According to r2SCAN meta-GGA, a (11-20)-oriented surface of KO3Br (space group R3m) (14.8 Å film) has an IP of 6.7 eV.
According to DFT-LDA, a (100)-oriented surface of Ag2S (space group Cmcm) (9.3 Å film) has an IP of 5.8 eV.
According to DFT (PBE), an atomically thin sheet of PtPdS4 has an IP of 6.1 eV.
According to r2SCAN meta-GGA, a (111)-oriented surface of diamond-cubic Ge (13.3 Å film, hydrogen-capped) has an IP of 4.6 eV.
According to r2SCAN meta-GGA, a (11-20)-oriented surface of ordered Sn0.25Si0.75 (space group R3m) (8.1 Å film, hydrogen-capped) has an IP of 4.8 eV.
According to DFT (PBEsol), a (010)-oriented surface of HfPt2Se5Te (space group Cm) (3.8 Å film) has an IP of 5.4 eV.
According to DFT-LDA, a (010)-oriented surface of ordered Ga0.75Al0.25N (space group Cm) (7.9 Å film) has an IP of 6.1 eV.
At the DFT (PBEsol) level, the (100) surface of Ba2SnPbO6 (space group I4/m) (5.9 Å film) shows an IP of 5.4 eV.
According to r2SCAN meta-GGA, Pb at the In position in a sheet of ordered In0.5Ga0.5Se (1 in 8) (remark: doubtful) has an IP of 4.9 eV.
According to WC, a (11-20)-oriented surface of PbMgSe2 (space group R-3m) (8.1 Å film) has an IP of 5.2 eV.
According to DFT-LDA, a (11-20)-oriented surface of Li2BiNbO6 (space group R-3) (10.3 Å film) has an IP of 7.5 eV.
At the PBE+D3(BJ) level, a (0001)-oriented surface of hexagonal Na3Sb (space group P63/mmc) (4.8 Å film) shows an IP of 2.8 eV. As measured, Na3Sb (P63/mmc) has an ionisation energy of 3.1 eV (film, effective photoemission threshold of photocathode).